With DFT (r2SCAN), we obtain for BiWSbO6 [C2] a maximum thickness-shear electromechanical coupling coefficient k² of 63.0 %, a maximum clamped-film piezoelectric constant e_31,f of 2.20 C/m² and an energy-harvesting figure of merit FOM_max of 11.0 GPa.